First-principles data

* PbSn2Se2Te [P3m1, no. 156]: DFT-r2SCAN volume 30 Å³ per atom